| Formula | Space group | Case | Functional | Remark | Result |
|---|---|---|---|---|---|
| reaction SiH2OC(CH3)(CHC(CH3)(O))* → SiHOC(CH3)(CHC(CH3)(O))* + H* on Ni/Si-terminated NiSi(010) (axes b < a < c) | - | - | optB88-vdW//rev-vdW-DF2 | not checked against measurements | ΔE_rxn (species adsorbed separately) -0.10 eV |
| clean Ru(0001) surface | - | S atom (bonded to 3 Ru of the surface) of adsorbed atomic S, coverage 0.99 per nm² | PBEsol ΔSCF on r2SCAN+rVV10 geometries | not checked against measurements | S 2p3/2 chemical shift from sulfur bonded to 2 H in the free H2S molecule, vacuum-referenced by adding the adsorbate-free surface's work function -3.33 eV |
| Ge-Si bond breaking by OH⁻(aq) in SiGe modeled as a GeH(OH)2-SiH3 cluster | - | 3 further explicit waters, etchant at 1 mol/L, associative path | ωB97M-V/SMD//B3LYP-D4 | this method missed its lab check; ωB97M-V's barriers for Ge and SiGe are far above those from measured etch rates | in vacuo electronic energy contribution to the free energy of activation at 25 °C -87.9 kJ/mol; solvation contribution to the Gibbs free energy of activation (implicit solvent, 25 °C) 98.4 kJ/mol; vibrational zero-point term in the activation Gibbs energy at T = 25 °C 13.3 kJ/mol; thermal enthalpy contribution to ΔG‡ at 25 °C -2.6 kJ/mol; −TΔS contribution to ΔG‡ at 25 °C 57.9 kJ/mol |
| Al(N(CH3)2)2Cl adsorbed on Al/Ir-terminated IrAl(110) | - | - | detailed balance with unit sticking on optB88-vdW//rev-vdW-DF2 | the same calculation in rev-vdW-DF2 missed its lab check on binding energies | log₁₀ of the desorption rate coefficient in s⁻¹ at 200 °C -12.6; log₁₀ of the desorption rate coefficient in s⁻¹ at 300 °C -7.0; log₁₀ of the desorption rate coefficient in s⁻¹ at 400 °C -3.1 |
| dissociative attachment process e + WF2Cl → F⁻ + WFCl in the gas phase | - | - | CCSD(T)//ωB97X-D3(BJ) | not checked against measurements; a ground state's spin is unsure | 0 K thermochemical threshold energy 2.12 eV |
| interstitial H in amorphous In-Ga-Zn-O with an In:Ga:Zn atomic ratio of 2:2:1 | - | Fermi level at the conduction band minimum, against ½H2 | r²SCAN | a learned potential made the glass; not checked against measurements; some of its traps are shallow in r2SCAN, and may ionise in a larger cell | standard deviation of the formation energy over sites, charge state -1 0.48 eV |
| diamond-cubic germanium | - | Li interstitial, charge +1, no free-carrier scattering | PBEsol (partly with r2SCAN force constants) + T-matrix and Boltzmann transport | the same calculation in r2SCAN missed its lab check on dopants that give free carriers; the host's gap nearly or wholly closes in this functional | κ_L at 300 K with 1 × 10¹⁷ defects/cm³ 49.9 W/mK; k_L (300 K, defect conc. 1e18 cm⁻³) 49.9 W/mK; lattice thermal conductivity (LTC) with 1 × 10^19 defects/cm^3 at T = 300 K 49.3 W/mK; κ_latt(300 K) at a defect concentration of 1×10²⁰ cm⁻³ 45.3 W/mK; κ_ph (T = 300 K, n_def = 1 × 10²¹ cm⁻³) 33.0 W/mK |
| amorphous indium gallium zinc oxide with an atomic ratio of In:Ga:Zn = 3:1:2 | - | O atom (bonded to 2 In, 1 Ga and 1 Zn; to 1 In, 1 Ga and 2 Zn without the defect; 2.93 Å from the defect) at an O vacancy (charge 0; the missing O was bonded to 2 In and 1 Ga; nearest metals In at 1.5 Å, In at 1.6 Å, Ga at 2.9 Å, Ga at 3.1 Å and In at 3.4 Å) | HSE06 on r2SCAN geometries | such values missed their lab check; a learned potential made the glass; it may ionize in a larger cell; includes a lasting rearrangement of the glass | C_Q(¹⁷O) -2.17 MHz |
| dizirconium silicide (Zr2Si) | I4/mcm | Zr interstitial, in an open site, not as a dumbbell, lowest such form found | PBEsol + dilute-defect thermodynamics with r2SCAN vibrations | not checked against measurements | log₁₀ of the thermal-equilibrium defect concentration per lattice site at 400 °C at exact stoichiometry -40.8; lg c_d at thermal equilibrium, 400 °C, +0.2 at.% Si off stoichiometry, c_d per lattice site -45.7; lg c_d at thermal equilibrium, 400 °C, +0.2 at.% Zr off stoichiometry, c_d per lattice site -34.9 |
| gaseous SiCl2(SMe) | - | name: dichloro(methanethiolato)silicon | ωB97M-V//ωB97X-D3(BJ) | - | Si 3p contribution to the orbital occupied by the extra electron at the optimized anion geometry 37 %; Si 3s contribution to the orbital occupied by the extra electron at the optimized anion geometry 27 %; Cl 3p contribution to the orbital occupied by the extra electron at the optimized anion geometry 20 %; S 3p contribution to the orbital occupied by the extra electron at the optimized anion geometry 11 %; RMS orbital radius of the additional electron in the relaxed negative ion 2.0 angstrom |
| β-silicon nitride | - | Fe interstitial, net spin 3 μB at charge -1 and 2 μB at charge -2, in a metastable form at charge -2 | HISS | such values missed their lab check | vertical PL energy, conduction band electron captured by the defect at q = -1 0.22 eV; E_abs for electron photoemission to the conduction band from q = -2 (vertical) 1.61 eV; vertical emission energy for radiative hole capture at charge state -2 5.01 eV; vertical hole photoionization energy of the defect in charge state -1 6.41 eV |
| amorphous In-Ga oxide (In:Ga = 1:1) | - | O atom (neighbours Ga at 1.86 Å (which has 5 O), Ga at 1.88 Å (6 O), In at 2.07 Å (4 O); 3.52 Å from the defect) at an O vacancy (charge 0; the missing O was bonded to 1 In and 3 Ga; nearest metals In at 1.5 Å, Ga at 1.6 Å, Ga at 2.7 Å, Ga at 2.7 Å and Ga at 3.1 Å), 1 eV broadening, energy scale calibrated to ZnO's measured peak | LAK with a full core hole on r2SCAN geometries | not checked against measurements; a learned potential made the glass; includes a lasting rearrangement of the glass | peak absorption cross section at the oxygen K edge (1st peak out of 4) 0.90 Mb; oxygen K-edge photoabsorption cross section at peak 2 of 4 0.88 Mb; maximum cross-section of the 3rd of 4 peaks in the O K-edge absorption spectrum 0.72 Mb; absolute height of the 4th of 4 oxygen K-edge XAS peaks 0.66 Mb |
| clean m-ZrO2(-111) | - | O atom (bonded to C, and to Zr of the surface; O-C 1.27 Å, O-surface Zr 2.20 Å) of intact adsorbed Mo(CO)6, coverage 0.75 per nm² | PBEsol ΔSCF on r2SCAN+rVV10 geometries | its lab check passed, but had no case like this | O 1s BE (vs. E_vac of the adsorbate-free surface, one-point calibration to experiment) 536.29 eV; O 1s core-level shift with respect to the substrate line 0.95 eV |
| gaseous IrF2(OH)⁻ | - | doublet, anion of: difluoro(hydroxo)iridium | r2SCAN-D4//ωB97X-D3(BJ) | - | ΔE_elec (quartet − doublet) 0.04 eV |
| Si(111) with one Si-H bond per outermost atom, of which 0.9 per nm² are converted to Si-F | - | recoil ejection of SiF from the surface, kick along the outward normal to the group SiF as a whole, which has 3 Si-Si bonds to the surface and whose Si lies 1.63 Å below the highest atom, 1.15 nm² cell at 0 K | r2SCAN molecular dynamics | not checked against measurements | estimated asymptotic outward kinetic energy of SiF for an initial recoil energy of 8.119 eV 0.44 eV; estimated asymptotic outward kinetic energy of SiF for an initial recoil energy of 9.1 eV 1.52 eV |
| tungsten mononitride (WN) | Pm-3m | Ti interstitial | r²SCAN | not checked against measurements | solution energy of Ti relative to bulk Ti -2.60 eV |
| removal of one hydrogen atom from an isolated Ta(O)H molecule to leave TaO | - | - | CCSD(T)//ωB97X-D3(BJ) | not checked against measurements; a ground state's spin is unsure | D_0 2.36 eV |
| free-standing (111) slab of cubic (Fm-3m) HfO2 with 5 cation layers | - | at +3% biaxial strain, bare, held to its symmetry | r2SCAN+rVV10 | not checked against measurements; keeps its phase only while its symmetry is held | interlayer spacing between cation layers 1 and 2 (numbered from the surface, averaged over both faces) 2.766 angstrom; interlayer spacing between cation layers 2 and 3 (numbered from the surface, averaged over both faces) 2.820 angstrom |
| the reaction MoI4* + SiCl3* → MoI3* + SiCl3I* on Si-terminated Mo3Si(110) | - | - | rev-vdW-DF2 | this method missed its lab check | activation energy relative to the separately adsorbed reactants 0.72 eV |
| the gas-phase reaction MoF4Cl → MoF4 + Cl | - | - | CCSD(T)//PBE0-D3(BJ) | - | bond strength as the dissociation enthalpy at T = 298 K 253.4 kJ/mol |
| initially bare Si0.5Ge0.5(100), with buckled dimers (p(2×2)), after adsorbing 8.2 F per nm² | - | 1.23 nm² cell | RPBE//r2SCAN+rVV10 | a rebuilt layer, which a real surface needn't reach; one random arrangement of the alloy; r2SCAN+rVV10 missed its lab check on level shifts | vacuum potential energy step change from the unmodified surface, relative to the deep-slab potential 0.88 eV |
| clean InP(110) surface | - | surface In atom (bonded to 3 P, and to S of the adsorbate; 0.4 Å below the adsorbate-free surface's top heavy atom) beside intact adsorbed EtSH, coverage 0.68 per nm² | PBEsol ΔSCF on r2SCAN+rVV10 geometries | its lab check passed, but had no case like this; its calibration, in a metal, may not carry over | In 3d5/2 BE (vs. E_vac of the adsorbate-free surface, one-point calibration to experiment) 449.20 eV |
| tetragonal (P42/nmc) phase of ZrO2 with cation-site Gd on 3.12% of cation sites and anion-site F on 1.56% of anion sites | - | stress-free, one quasi-random Zr31GdO63F cell | r²SCAN | the same calculation in r2SCAN+rVV10 missed its lab check | relative energy with respect to the ferroelectric Pca2_1 phase 31.2 meV per formula unit |
| gallium(III) nitride (GaN) | P63mc | wurtzite structure, under a constant hydrostatic pressure of 4 GPa, in tension along [2-1-10], other stresses relaxed, stress and strain counted from the hydrostatic state | HSE06 on r2SCAN geometries | not checked against measurements | ideal tensile strength estimated at the r2SCAN peak strain 40.8 GPa |